Calculated properties

Formula, Space group, System, Theory, Remark, Result
hexagonal ZrCo6Si6, P6/mmm, -, DFT (r2SCAN), -, calculated energy band gap 0.00 eV
hexagonal Ta3CN2, P-6m2, -, BLYP, -, density of states N(E) averaged over approximately EF ± 0.4 eV 0.380 states/eV per atom
orthorhombic RhNi4CuAl6, Amm2, "neutral Cu_Ni defect (site 2 of 4), 24-atom host supercell, chemical potentials taken from the elemental phases", rVV10, doubtful: it includes the strain energy of another functional's geometry, defect formation enthalpy ΔHf 0.97 eV
tetragonal In5Sn3, P4/mmm, "neutral Va_In defect (site 3 of 3), 32-atom supercell, Sn-rich conditions", SOGGA11, doubtful: it includes the strain energy of another functional's geometry, defect formation enthalpy ΔHf 0.21 eV
Zr3Sc5Fe2Co6, C2, -, DFT (r2SCAN), -, D_calc 6.372 g cm⁻³; mean nearest-neighbor separation 2.714 Å; lattice parameter a 6.300 Å; cell length b 12.66 Å; unit-cell parameter c 6.299 Å; angle between the a and c axes of the conventional cell 90.11 °
tetragonal CaMgGa2Al, I-4m2, -, PET-OMat-S (machine-learned potential), -, min. optical phonon freq. at Γ (imag. as negative) 95.69 cm⁻¹
orthorhombic Te, P2_12_12_1, "(010)-oriented surface, 12.7 Å slab", PET-OMAD-S (machine-learned potential), -, specific surface energy 0.16 J/m²
Ta5VSn2, P-4m2, "Hf substituting for V, 1 in 4", hybrid DFT (HSE06), -, density of states N(E) averaged over approximately EF ± 0.4 eV 0.777 states/eV per atom
ilmenite-type ZnSnO3, -, "(11-20)-oriented surface, 10.6 Å slab", DFT (LDA), -, ionisation energy 7.35 eV
orthorhombic CaMgN12, F222, -, DFT (PBEsol), doubtful, hole effective mass mh* harmonically averaged over directions 4.554 m_0
hexagonal Nb4AuSiC2, P-6m2, -, DFT (r2SCAN), -, lattice parameter a 3.220 Å; unit-cell parameter c 12.92 Å
trigonal AlSCl, P3m1, -, PET-MAD-S 1.6+D3(BJ) (machine-learned potential), -, elastic modulus C44 6.46 GPa; ν_VRH 0.275
monoclinic Zn2ZrF8, C2/m, "(001)-oriented surface, 8.5 Å slab", hybrid DFT (HSE06), -, ionisation energy 9.86 eV
orthorhombic Ba2AgZn3In4, C222, -, DFT (PBEsol), -, density of states N(E) averaged over approximately EF ± 0.4 eV 0.532 states/eV per atom
MoSCl3, P-1, "As substituting for S, 1 in 8", r2SCAN+rVV10, doubtful: it includes the strain energy of another functional's geometry, energy of substitution 0.77 eV
monoclinic Ga6Al2AsSb7, Cm, -, WC, doubtful: it includes the strain energy of another functional's geometry, heat of formation -0.14 eV atom⁻¹
VHfTaC3, I4mm, "(110) surface, 8.8 Å film", SOGGA, -, density of states N(E) averaged over approximately EF ± 0.2 eV 0.400 states/eV per atom
KBiSeTe, R3m, "(11-20) surface, 4.4 Å film", DFT (LDA), doubtful: it includes the strain energy of another functional's geometry, specific surface energy 0.31 J/m²
Hf2Ta2S4Te3Se, -, isolated sheet, DFT (r2SCAN), -, density of states N(E) averaged over approximately EF ± 0.4 eV 0.398 states/eV per atom; ΔE_mix vs. isostructural 2D HfTaS2Se2 and 2D HfTaS2Te2 0.874 meV per atom
monoclinic Ba2Zr3O8, C2/m, -, OFR2, -, heat of formation -3.38 eV atom⁻¹
trigonal Na3InCl6, P-31c, "(0001)-oriented surface, 12.4 Å slab", GW (G0W0 from PBE), -, calculated energy band gap 7.17 eV
trigonal AlAsSiS, P3m1, -, GW (G0W0 from HSE06), -, "calculated direct gap Eg,dir 3.227 eV"
trigonal Ti3Ta4VC4, P3m1, "Hf_Ti defect (site 1 of 3), 1-in-12 replacement", DFT (PBEsol), -, density of states N(E) averaged over approximately EF ± 0.4 eV 0.654 states/eV per atom
HfTi2MoN4, P-3m1, "neutral N vacancy (next to 3 Mo and 3 Ti), 32-atom cell, from the pure elements", rev-vdW-DF2, doubtful: it includes the strain energy of another functional's geometry, defect formation enthalpy ΔHf 3.36 eV
Li2UN2, P-3m1, "(11-20) surface, 3.4 Å film", HSEsol, -, maximum spin magnetic moment on a single atom 1.250 Bohr magnetons
NiSbO2, C2221, "neutral Ni-on-Sb antisite, 32-atom cell", r2SCAN+rVV10, -, density of states N(E) averaged over approximately EF ± 0.4 eV 0.123 states/eV per atom; spin polarization near the Fermi level -87.48 %; total magnetization of the cell 11.02 Bohr magnetons; maximum spin magnetic moment on a single atom 1.504 Bohr magnetons
La4GeSb, -, "(001) film, about 9 Å thick (on the ordered crystal's own axes), with As for the outermost Sb", DFT (r2SCAN), -, density of states N(E) averaged over approximately EF ± 0.2 eV 1.317 states/eV per atom
NbMoCr2C2, P4mm, "(110) surface, 6.5 Å film", TM, -, density of states N(E) averaged over approximately EF ± 0.2 eV 0.731 states/eV per atom
tetragonal SrMgZnGa2, I-4m2, "(100)-oriented surface, 6.5 Å slab", DFT (r2SCAN), -, density of states N(E) averaged over approximately EF ± 0.2 eV 0.581 states/eV per atom
tetragonal Ni4Ag3, I4/mmm, -, DFT (PBEsol), -, calculated energy band gap 0.00 eV
Zr6PtPd, I4/mmm, -, HSE12s, -, calculated energy band gap 0.00 eV
hexagonal ThSi2, P6/mmm, "neutral Va_Th defect, supercell of 24 atoms", DFT (r2SCAN), doubtful, density of states N(E) averaged over approximately EF ± 0.4 eV 0.569 states/eV per atom